Calculated properties

## Nb2CN (Cmc21, No. 36), (110) surface plane, 12.4 Å film
r²SCAN+SOC results
electron work function: 2.89 eV

## Co2AgAl4 (R-3m, No. 166), (11-20) surface plane, 5.6 Å film
r²SCAN results
remark: doubtful: it includes the strain energy of another functional's geometry
γ_surf: 1.50 J m⁻²

## CaLa2Ir, (11-20)-cut slab, about 8 Å thick (on the ordered crystal's own axes), with Y for the outermost Ca
r²SCAN results
net spin moment: 0.13 μB per atom

## CuFe2S3 (Pnma, No. 62), (010) surface plane, 4.8 Å film
PET-OMAD-S (machine-learned potential) results
γ_surf: 0.87 J m⁻²

## Ba2Pt6AlP (R-3m, No. 166), neutral barium interstitial, 30-atom cell, from the pure elements
SOGGA results
remark: doubtful: it includes the strain energy of another functional's geometry
energy of formation: 1.61 eV

## ordered InAs0.2Sb0.8 (R-3m, No. 166), (11-20) surface plane, 8.4 Å film
HSE12s results
electron work function: 4.72 eV

## Cd2In2O5 (R3m, No. 160), (11-20) surface plane, 7.1 Å film
PBEsol results
γ_surf: 0.84 J m⁻²

## SrCuAs (P63/mmc), Sn substituting for As, 12.5% Sn
r²SCAN results
a: 4.266 Å
lattice constant c: 8.720 Å
average bond length at the dopant site (3 nearest neighbors): 2.553 Å
relative variation of the volume per atom: 2.672 %

## Ca2RhIn8 (P4/mmm), neutral In vacancy (site 3 of 3), 33-atom cell, from the pure elements
HSE06 results
remark: doubtful: it includes the strain energy of another functional's geometry
energy of formation: 1.08 eV

## FeV2O4 (Fd-3m, No. 227), manganese replacing vanadium, 1 in 8
BEEF-vdW results
density of states within about 0.4 eV of the Fermi energy: 0.670 states/eV per atom
spin polarization near the Fermi level: 95.63 %
net spin magnetic moment per cell: 2 μB
maximum spin magnetic moment on a single atom: 4.041 μB

## CaMgZnGe2 (F222, No. 22)
HSE06 results
density of states within about 0.4 eV of the Fermi energy: 0.252 states/eV per atom

## CaCu3Si2Ge2O12 (C2/m, No. 12)
MACE-MPA-0 (machine-learned potential) results
compression modulus: 216 GPa

## gamma′-TaCo3, arsenic replacing tantalum, 1 in 8
mBEEF results
remark: doubtful: it includes the strain energy of another functional's geometry
substitution energy E_sub: 1.07 eV

## Cu3N (Pm-3m, No. 221), silicon replacing nitrogen, 11.1% Si
r²SCAN+D3(BJ) results
net spin magnetic moment per cell: 1 μB
maximum spin magnetic moment on a single atom: 0.106 μB

## AgAl (C2/m, No. 12), (100) surface plane, 8.2 Å film
r²SCAN results
γ_surf: 1.13 J m⁻²

## Fe5Ga (C2/m, No. 12), (100) surface plane, 6.9 Å film
PBEsol results
γ_surf: 2.79 J m⁻²

## Ga2AlPAs2 (Cm, No. 8), antimony replacing arsenic, 1 in 10
PET-OMAD-S+D3(BJ) (machine-learned potential) results
substitution energy E_sub: 0.64 eV

## MnNi5 (Cmmm, No. 65)
MEAM (force field) results
remark: without LO-TO splitting
highest optical phonon frequency at Γ: 317 cm⁻¹

## Al2BiSbO8 (Cmmm, No. 65), neutral aluminum vacancy, 24-atom cell, from the pure elements
r²SCAN+rVV10 results
remark: doubtful: it includes the strain energy of another functional's geometry
energy of formation: 14.17 eV

## Hf4SiN3 (P63/mmc, No. 194), neutral silicon on the nitrogen site (site 1 of 2), 64-atom cell, from the pure elements
HSE06 results
remark: doubtful: it includes the strain energy of another functional's geometry
energy of formation: 5.62 eV

## ilmenite-type CuVO3 (R-3, No. 148)
PBEsol results
computed largest E_g near the Fermi energy: 0.654 eV
computed energy separation between the highest filled and lowest empty states: 0.654 eV

## Sc3Pd2Al3Ga (P-6, No. 174)
PBEsol results
density of states within about 0.4 eV of the Fermi energy: 0.590 states/eV per atom

## CaYPt2 (P4/mmm), neutral Y-on-Pt antisite, 32-atom cell
r²SCAN+SOC results
density of states within about 0.4 eV of the Fermi energy: 0.480 states/eV per atom

## PdAu6In2 (C2/m, No. 12), (001) surface plane, 8.0 Å film
r²SCAN results
⟨d_NN⟩: 2.740 Å
film thickness (nucleus to nucleus): 6.454 Å
shortest nearest-neighbor distance: 2.719 Å

## Ti7Cu3Al4 (P4mm, No. 99), tin replacing aluminum (site 2 of 4), 12.5% Sn
PBEsol results
density of states within about 0.4 eV of the Fermi energy: 0.968 states/eV per atom

## cubic Mg2Ge, neutral germanium on the magnesium site, 24-atom cell
HSE06 results
computed energy separation between the highest filled and lowest empty states: 0.000 eV

## La2Au3AgAl4 (C222, No. 21), indium replacing aluminum (site 2 of 3), 1 in 12
r²SCAN+SOC results
density of states within about 0.4 eV of the Fermi energy: 0.490 states/eV per atom

## CaAg2Sn (Pmmn, No. 59), (001) surface plane, 10.6 Å film
r²SCAN results
density of states within about 0.2 eV of the Fermi energy: 0.293 states/eV per atom

## MnSe (Pmm2, No. 25)
optPBE-vdW results
computed largest E_g near the Fermi energy: 0.616 eV
computed energy separation between the highest filled and lowest empty states: 0.616 eV
measured: MnSe (NaCl type, Fm-3m): band gap 2.5 eV

## L12 Pt3Ag (Pm-3m), Pd substituting for Pt, 1 in 24
BEEF-vdW results
remark: doubtful: it includes the strain energy of another functional's geometry
substitution energy E_sub: -0.09 eV

## PtPS (P213, No. 198), (001) surface plane, 5.8 Å film
r²SCAN+D3(BJ) results
electron work function: 4.96 eV

## Ir3Si2 (P-3m1, No. 164), (11-20) surface plane, 4.0 Å film
HSE06 results
electron work function: 5.17 eV